First-principles data

Within HSE06, the (100) surface of SnS2O6F2 in P21/c (ending in O (out of SnO) over Sn (out of SnO) and O, from the bulk band edges) is found to have an ionization energy of 7.42 eV.

The (100) surface of CaZnO2 in Pna21 (ending in CaO over Zn, from the bulk band edges) was studied in r²SCAN, where its ionization energy equals 4.64 eV.

Within r²SCAN+rVV10, a (010)-oriented C14H16N2O8Zn surface in P-1 (outermost layer half a layer of H, subsurface O and CH, from the bulk band edges) is found to have an ionization energy of 6.97 eV.

Within HSE06, a (001)-oriented K4ThMo4O16 surface in I41/a (outermost layer 2 O, subsurface 2 O and 4 O, from the bulk band edges) is found to have an ionization energy of 8.43 eV.

a (311)-oriented half-Heusler DyPtSb surface (outermost layer Dy, subsurface Sb, from the bulk band edges) was studied in HSE06 (remark: 4f levels left out), where its ionization energy equals 2.90 eV.

Within r²SCAN+rVV10, a (001)-oriented CsLa2CuSe4 surface in Cmcm (outermost layer half a layer of CsCuSe, subsurface Se, from the bulk band edges) is found to have an ionization energy of 4.47 eV.

The (31-1) surface of La2Ti3O9 in C2/m (ending in Ti3O6 over La2O3, from the bulk band edges) was studied in HSE06, where its ionization energy equals 7.25 eV.

Within HSE06, a (001)-oriented Cs3InP2 surface in P-1 (outermost layer Cs, subsurface Cs and Cs, from the bulk band edges) is found to have an ionization energy of 2.03 eV.

Within HSE06, the (001) surface of Mg2CdZn2Te5 in I-4m2 (ending in half a plane of Cd over Te, from the bulk band edges) is found to have an ionization energy of 5.54 eV.

Within r²SCAN+U, a (10-14)-oriented calcite-type vanadium borate surface (outermost layer O, subsurface VBO, from the bulk band edges) is found to have an ionization energy of 5.85 eV.

a (110)-oriented Ag2In2TeSe3 surface in C2 (outermost layer Se, subsurface In, from the bulk band edges) was studied in r²SCAN+rVV10, where its ionization energy equals 5.62 eV.

a (001)-oriented inverse spinel nickel gallate surface in Imma (outermost layer half a layer of Ga2O4, subsurface Ga, from the bulk band edges) was studied in r²SCAN+U, where its ionization energy equals 8.25 eV.

a (100)-oriented Ba2VO4 surface in I4/mmm (outermost layer Ba2VO4, subsurface Ba2VO4, from the bulk band edges) was studied in r²SCAN+U, where its ionization energy equals 3.06 eV.

Within HSE06, a (100)-oriented Sr2Ir(OH)8 surface in P21/c (outermost layer H (out of OH), subsurface O, H, O (out of OH) and Sr, from the bulk band edges) is found to have an ionization energy of 5.49 eV.

Within HSE06, a (001)-oriented zirconium trisulfide surface in P21/m (outermost layer 2 S, subsurface Zr, from the bulk band edges) is found to have an ionization energy of 6.61 eV.

Within r²SCAN, a (010)-oriented ordered Mg0.75Zn0.25O surface in Cmmm (outermost layer Mg2O2, subsurface MgZnO2, from the bulk band edges) is found to have an ionization energy of 5.17 eV.